Computed values

Measurements on InGaO3 (β-Ga2O3 type, C2/m) at ambient pressure find a band gap of 3.3 eV (approximate). DFT-LDA gives hexagonal InGaO₃ (9 GPa) a computed direct band gap of 2.158 eV.
GGA-PBEsol predicts that TiSi₂C₃ (I4̄m2) ((001) in-plane biaxial strain of +1%) (remark: doubtful) has an electron band mass of 0.30 m0.
PET-MAD-S 1.6+D3(BJ) (machine-learned potential) predicts that NaLi₂Sb (Fm3̄m) (5 GPa) has a cell volume per atom of 16.6 Å3/atom.
PET-MAD-S 1.6 (machine-learned potential) predicts that ZrWN (P4/nmm) has a G_Hill of 70.99 GPa, a modulus of elasticity (Hill average) of 187.9 GPa, a c11 of 293.3 GPa, a c12 of 195.6 GPa, a c13 of 109.2 GPa and a c33 of 229.6 GPa.
PET-OMAD-S (machine-learned potential) predicts that Y₂ZnCu (Fm3̄m) has a transverse wave speed c_T in a polycrystalline solid of 2.284 km s⁻¹ and a Debye temperature from elastic wave velocities of 275.1 K.
DFT-LDA predicts that TaVC (P3m1) has a heat of formation of -0.52 eV per atom.
PET-OMat-S (machine-learned potential) predicts that NbP (Cmcm) has a heat of formation of -0.75 eV per atom.
AM05 gives CuRh (P4/mmm) a cell volume per atom of 12.5 Å3/atom.